Calculated properties

HfTiS$_3$Se (space group Cm, no. 8); DFT (LDA); density of states within about 0.2 eV of the Fermi level 0.142 states/eV per atom
MgNi$_3$S$_4$ (space group P-43m, no. 215); hybrid DFT (HSE06); density of states within about 0.2 eV of the Fermi level 0.535 states/eV per atom
Cu3Au-type HfPt$_3$, -2.25% biaxial strain in the (001) plane; hybrid DFT (HSE06); density of states within about 0.2 eV of the Fermi level 0.045 states/eV per atom; energy relative to the unstrained cell 20.45 meV/atom; mean in-plane stress, positive in tension -9.759 GPa
beta1-Ni$_3$Si, +2% uniaxial strain along [110], other dimensions held; hybrid DFT (HSE06); density of states within about 0.2 eV of the Fermi level 0.344 states/eV per atom; mean Fermi velocity 1.926 10⁵ m/s; energy relative to the unstrained cell 4.782 meV/atom; uniaxial stress, positive in tension 7.189 GPa
RuCu5 (space group R32); TM; density of states within about 0.2 eV of the Fermi level 0.819 states/eV per atom
MoAg (space group P2$_1$/m, no. 11); DFT (r2SCAN); density of states within about 0.2 eV of the Fermi level 0.498 states/eV per atom; Drude plasma energy (mean over directions) 5.134 eV; resistivity times mean free path, ρλ (mean over directions) 11.43 10⁻¹⁶ Ω m²
BaCdIn3 (space group I-4m2); HISS; density of states within about 0.2 eV of the Fermi level 0.250 states/eV per atom
CrPt$_5$ (space group P-62m, no. 189); TM (remark: not the ground state); density of states within about 0.2 eV of the Fermi level 1.335 states/eV per atom; spin polarisation near the Fermi level 50.44 %; largest spin moment on one atom 2.708 μB